First-principles data

## Tl2Cu2SnS4 (C222)
HSEsol results
formation energy: -0.38 eV atom⁻¹

## LiZr2Tc (Fm-3m)
r2SCAN results
formation energy: -0.17 eV atom⁻¹

## HeAl2F6 (Fd-3m)
r2SCAN results
formation energy: -3.42 eV atom⁻¹

## BaMgPt (Pnma)
PBE results
formation energy: -0.68 eV atom⁻¹

## Cs2KGaF6 (Fm-3m)
r2SCAN0 results
formation energy: -3.16 eV atom⁻¹

## (H3O)Br·H2O (Pmc2_1)
r2SCAN+rVV10 results
formation energy: -0.92 eV atom⁻¹

## RuTc(PO4)3 (R-3)
r2SCAN results
formation energy: -1.94 eV atom⁻¹

## Na5Pu3O12 (R-3)
r2SCAN results
formation energy: -2.42 eV atom⁻¹

## MnFeF6 (I4/mmm)
r2SCAN+U results
formation energy: -2.67 eV atom⁻¹

## CrCl2F (Immm)
r2SCAN+U results
formation energy: -1.94 eV atom⁻¹

## VWCl5 (Cm)
r2SCAN+U results
formation energy: -1.21 eV atom⁻¹

## Mn2Pt3(CN)6 (R-3)
PBEsol results
formation energy: 0.23 eV atom⁻¹

## TlPbCl3 (Cmcm)
r2SCAN+rVV10 results
formation energy: -1.34 eV atom⁻¹

## Ba3Au4Se4F2 (Fmmm)
r2SCAN+rVV10 results
formation energy: -1.74 eV atom⁻¹

## Ti4Ta5C8F2 (P3m1)
r2SCAN+rVV10 results
formation energy: -1.25 eV atom⁻¹

## BaPdTe (F-43m)
PBE results
formation energy: -1.02 eV atom⁻¹

## WReCo3Ni3 (P-6m2)
r2SCAN results
formation energy: 0.08 eV atom⁻¹

## Cs2NaAlF6 (Fm-3m)
r2SCAN results
formation energy: -3.42 eV atom⁻¹

## LiOsWO6 (R3)
r2SCAN results
formation energy: -1.83 eV atom⁻¹

## Al3AsO6 (R-3)
r2SCAN+rVV10 results
formation energy: -2.85 eV atom⁻¹

## beta-Sn (I4_1/amd)
r2SCAN results
formation energy: 0.13 eV atom⁻¹
observed: Sn (grey, Fd-3m): formation enthalpy = -2.1 kJ/mol (relative to white Sn)

## Cs5V3F11 (C2/m)
r2SCAN+U results
formation energy: -3.01 eV atom⁻¹

## KCo2Ga4 (I4/mmm)
r2SCAN results
formation energy: -0.01 eV atom⁻¹

## WTe2I (Pmmn)
r2SCAN+rVV10 results
formation energy: -0.07 eV atom⁻¹